First-principles data

* amorphous mixed oxide of indium, gallium and zinc in the atomic proportions 3:2:1, In atom (with a share of the trapped electrons; neighbours O at 2.22, 2.23, 2.27, 2.43 and 2.58 Å; nearest metal Ga at 2.88 Å; 1.66 Å from the defect) at an O vacancy (charge 0; the missing O was bonded to 1 In and 2 Ga; nearest metals In at 1.7 Å, Ga at 1.8 Å, Ga at 2.6 Å, Ga at 3.1 Å and In at 3.8 Å): HSE06 on r²SCAN geometries (remark: such values missed their lab check, which had only other elements; a learned potential made the glass) ¹¹⁵In NMR quadrupolar coupling parameter C_Q 105 MHz, asymmetry parameter of the nuclear quadrupole interaction 0.69
* P-4m2 phase of InAlP$_{2}$ with beryllium substituted for 6.25% of its aluminum atoms (6.8×10²⁰ dopants per cm³), ordered alloy host at its undoped r2SCAN lattice constants, with a periodic neutral impurity array: DFT (r2SCAN) (remark: not checked against measurements) SOC-induced change in E$_{VBM}$ − E$_{F}$ (undoped host, rigid-band approximation, same hole concentration) 0.025 eV
* product complex for the gas-phase protonolysis reaction ScH$_{2}$Br + H$_{2}$ → ScH$_{3}$ + HBr, singlet spin state: ωB97M-V//ωB97X-D3(BJ) (remark: not checked against measurements) enthalpy minus the summed enthalpies of the isolated reactants, all at 298 K 175.7 kJ mol⁻¹
* Os (P63/mmc), dissolved Sn: PBEsol on r²SCAN geometries (remark: the same calculation in r2SCAN missed its lab check on differences between solutes) activation energy for vacancy-mediated diffusion at equilibrium, referenced to the most stable site 6.06 eV